We ran G0W0 from r2SCAN (with r2SCAN's spin-orbit coupling added) on orthorhombic IBr [No. 63] and found that its computed spin-orbit-corrected G0W0 minimum direct gap is 2.99 eV and its computed ΔEg (direct minus fundamental, SOC-corrected G0W0) is 0.10 eV. We ran G0W0 from r2SCAN (with r2SCAN's spin-orbit coupling added) on orthorhombic ordered Cs0.5Li0.5N3 [No. 63] and found that its computed spin-orbit-corrected G0W0 minimum direct gap is 6.87 eV and its computed ΔEg (direct minus fundamental, SOC-corrected G0W0) is 0.06 eV. When orthorhombic CsSnIBr2 [No. 26] is calculated with G0W0 from r2SCAN (with r2SCAN's spin-orbit coupling added), the computed spin-orbit-corrected G0W0 minimum direct gap is 1.91 eV and the computed ΔEg (direct minus fundamental, SOC-corrected G0W0) is 0.00 eV. When CsIrPbH6 [R3m] is calculated with G0W0 from r2SCAN (with r2SCAN's spin-orbit coupling added), the computed spin-orbit-corrected G0W0 minimum direct gap is 3.42 eV and the computed ΔEg (direct minus fundamental, SOC-corrected G0W0) is 0.11 eV. We ran G0W0 from r2SCAN (with r2SCAN's spin-orbit coupling added) on monoclinic Hg3O2Cl2 [No. 14] and found that its computed spin-orbit-corrected G0W0 minimum direct gap is 1.37 eV and its computed ΔEg (direct minus fundamental, SOC-corrected G0W0) is 0.03 eV. When scheelite-type AgReO4 is calculated with G0W0 from r2SCAN (with r2SCAN's spin-orbit coupling added), the computed spin-orbit-corrected G0W0 minimum direct gap is 4.18 eV and the computed ΔEg (direct minus fundamental, SOC-corrected G0W0) is 0.12 eV. When rhombohedral Ca2LuAsO6 [No. 148] is calculated with G0W0 from r2SCAN (with r2SCAN's spin-orbit coupling added), the computed spin-orbit-corrected G0W0 minimum direct gap is 6.68 eV and the computed ΔEg (direct minus fundamental, SOC-corrected G0W0) is 0.29 eV. When orthorhombic SnIBr [No. 62] is calculated with G0W0 from r2SCAN (with r2SCAN's spin-orbit coupling added), the computed spin-orbit-corrected G0W0 minimum direct gap is 3.40 eV and the computed ΔEg (direct minus fundamental, SOC-corrected G0W0) is 0.00 eV.